Q: What does PBEsol on r2SCAN geometries give for Ga on Zr's site in amorphous ZrB2 (mean over sites) (remark: not checked against measurements; a learned potential made the glass; only 2 sites gave a value; sites were chosen for an easy hop of the host's atom)?
A: The barrier to jump into a neighbouring Zr vacancy is 0.37 eV.

Task: estimate the r2SCAN meta-GGA result for amorphous ZrB2 with one Zr atom replaced by P (mean over sites) (remark: not checked against measurements; a learned potential made the glass; some hops end in hardly any well; sites were chosen for an easy hop of the host's atom).
Answer: barrier to jump into a neighbouring Zr vacancy 0.48 eV